{"formula": "polar orthorhombic (Pca21) ZrO2 with Yb on 18.8% of the cation sites and compensating vacancies on 4.69% of the O sites", "case": "fully relaxed Zr26Yb6O61 supercell, one special quasi-random structure", "xc": "r²SCAN+rVV10", "remark": "not checked against measurements; the polar phase is strongly distorted", "mean electronic dielectric constant": 4.81}
{"formula": "ZrO2 in the tetragonal P42/nmc structure with Ga replacing 6.25% of the cations, charge-balanced by vacancies on 1.56% of the O sites", "case": "Zr30Ga2O63 SQS supercell, one configuration, matched to the polar phase's (001) plane at -2% biaxial strain, own lowest-energy orientation", "xc": "r²SCAN+rVV10", "remark": "not checked against measurements", "mean electronic dielectric constant": 5.04}